Simulation summary

r2SCAN predicts that Fe₅Ni₃ in Cmmm, No. 65 has a shear modulus G of 77 GPa and a Young's modulus of elasticity of 202 GPa. r2SCAN gives YIrAl in Pnma a mean atomic volume of 19.1 Å3/atom. r2SCAN predicts that As₂HfTi₂Zr in I4mm, No. 107 has a K_0 of 148 GPa. r2SCAN+rVV10 gives KNdTe₂ in R3̄m, No. 166 a lattice contribution to the thermal conductivity along a at room temperature (Boltzmann transport, r2SCAN functional) of 3.44 W m-1 K-1, a b-axis lattice thermal conductivity at room temperature from the Boltzmann transport equation with r2SCAN of 3.44 W m-1 K-1, a lattice thermal conductivity along [001] at room temperature obtained by solving the BTE with r2SCAN force constants of 1.81 W m-1 K-1, a thermal-conductivity-weighted median phonon mean free path at room temperature from r2SCAN BTE calculations of 20.2 nm, an isotope-pure κ_ph at room temperature, averaged over directions (BTE, r2SCAN) of 2.96 W m-1 K-1 and a four-phonon contribution to the total scattering rate of heat-carrying phonons at room temperature (BTE, r2SCAN) of 12.2 %. r2SCAN+rVV10 predicts that GeNbTe₆ in Pm, No. 6 has a K_0 of 32 GPa. r2SCAN+rVV10 predicts that SbSn₄Te₅ in I4/mmm, No. 139 has an E_f of -0.21 eV/atom. AMSET (on r2SCAN's bands) gives O₃Te in R3̄c, No. 167 (wavelength: 193, thickness: 2000, diameter: 80, bias: 5, gap: HSE06, bands: semilocal) an electron drift mobility in the photodiode of 70.5 cm²/Vs and a hole mobility in the photodiode of 6.0 cm²/Vs. Boltzmann equation in PET-MAD, on a structure that the potential relaxed and DFT didn't gives GaAlN2 in Pmn21 (temperature: 300) a relative coherence contribution to the lattice thermal conductivity at room temperature (BTE, machine-learned potential) of 0.00 %, a four-phonon scattering fraction for heat-carrying phonons at room temperature (BTE, MLIP) of 2.0 %, a phonon MFP at 50% of cumulative κ_L at room temperature from the Boltzmann transport equation with an MLIP of 320.3 nm, a lattice thermal conductivity along the a axis at room temperature from the Boltzmann transport equation with a machine learning interatomic potential of 126.25 W m-1 K-1, a κ_ph,b (300 K, MLIP + BTE) of 83.32 W m-1 K-1 and a c-axis lattice thermal conductivity at room temperature from the Boltzmann transport equation with a machine-learned potential of 92.71 W m-1 K-1. r2SCAN gives B₄OsTi₃ in Pmmm, No. 47 a K_0 of 267 GPa. r2SCAN predicts that Be₂NbZr in Amm2, No. 38 has a net magnetization of 0.00 Bohr magnetons per atom. phonons alone in r2SCAN, at 300 K predicts that B₂Na₃Pt₇ in R3̄m, No. 166 has a r2SCAN electron mean free path at room temperature of 6.7 nm. r2SCAN gives Mg₂RhSc₂ in I4/mmm, No. 139 a net magnetization of 0.00 Bohr magnetons per atom. r2SCAN gives BaCoN₂Sr in C2/m, No. 12 (remark: without scattering by spins) a lattice contribution to the thermal conductivity along a at room temperature (Boltzmann transport, r2SCAN functional) of 2.94 W m-1 K-1, a b-axis lattice thermal conductivity at room temperature from the Boltzmann transport equation with r2SCAN of 4.00 W m-1 K-1, a lattice thermal conductivity along [001] at room temperature obtained by solving the BTE with r2SCAN force constants of 3.26 W m-1 K-1, an isotope-pure κ_ph at room temperature, averaged over directions (BTE, r2SCAN) of 3.81 W m-1 K-1 and a LTC in the direction of easiest heat flow at room temperature from the phonon Boltzmann equation at the r2SCAN level of 4.67 W m-1 K-1. r2SCAN predicts that Ga2SiS in I-42d has a lattice contribution to the thermal conductivity along a at room temperature (Boltzmann transport, r2SCAN functional) of 12.95 W m-1 K-1, a b-axis lattice thermal conductivity at room temperature from the Boltzmann transport equation with r2SCAN of 12.95 W m-1 K-1, a lattice thermal conductivity along [001] at room temperature obtained by solving the BTE with r2SCAN force constants of 13.41 W m-1 K-1, a thermal-conductivity-weighted median phonon mean free path at room temperature from r2SCAN BTE calculations of 180.1 nm, an isotope-pure κ_ph at room temperature, averaged over directions (BTE, r2SCAN) of 13.29 W m-1 K-1 and a four-phonon contribution to the total scattering rate of heat-carrying phonons at room temperature (BTE, r2SCAN) of 8.8 %. r2SCAN+U gives Ag2CuMnO4 in P2/m a theoretical bandgap of 0.84 eV. r2SCAN, with independent particles predicts that N₄SmTh₃ in Pm3̄m, No. 221 has a k (film, λ = 365 nm) of 0.57 and a film n at 365 nm of 2.30. DD-r2SCANH with spin-orbit coupling predicts that Ba₂La₂Se₅ in Cmce, No. 64 has a theoretical bandgap of 2.45 eV. phonons at Γ and the response to a field (r2SCAN) predicts that AsMg₂P₃Si₂ in C2, No. 5 has a static relative permittivity supplied to AMSET of 10.3 and an effective POP energy of 52 meV. the Boltzmann equation for a metal (on r2SCAN's electron-phonon coupling, with PBEsol's spin-orbit correction) gives AgSnSe2 in R-3m a r2SCAN electron mean free path at room temperature, including any spin-orbit correction of 6.2 nm, a phonon contribution to the electrical resistivity at room temperature at the r2SCAN level, with any spin-orbit coupling (SOC) correction included of 33.90 uOhm cm, an electrical resistivity of a square nanowire 8 nm wide at room temperature (r2SCAN, with any SOC correction) of 56.8 uOhm cm, a Drude transport lifetime τ_tr at room temperature of 6.31 fs, a ρ_max/ρ_min over directions (r2SCAN, SOC-corrected where applicable) of 1.17 and a phonon-limited resistivity at room temperature along the most conductive direction (r2SCAN, with any spin-orbit correction) of 32.22 uOhm cm. r2SCAN with independent particles and HSE06's gap predicts that Mg₃O₉Ru₂ in P1̄, No. 2 has a variation of the optical absorption onset with polarisation of 0.09 eV, a high-frequency dielectric constant ε_∞ in the independent-particle approximation of 6.33, a theoretical maximum solar cell efficiency for a film 30 nm thick of 14.3 % and an α(589 nm) of 9.21 per μm. r2SCAN, initial state alone predicts that Bi₃InSe₆ in R3m, No. 160 (element: Bi) has a mean initial-state E_B(Bi 4f7/2) of 157.42 eV and a site-to-site spread (max − min) of Bi 4f7/2 binding energies in the initial-state approximation of 0.12 eV. r2SCAN predicts that Ba₂O₃Sr in Immm, No. 71 has a high-frequency dielectric constant ε_∞ (r2SCAN) of 3.80. r2SCAN predicts that BaC₄O₄ in I4/mcm, No. 140 has a high-frequency dielectric constant ε_∞ (r2SCAN) of 3.16. r2SCAN predicts that F₆LiNb in R3̄, No. 148 has a K_0 of 12 GPa.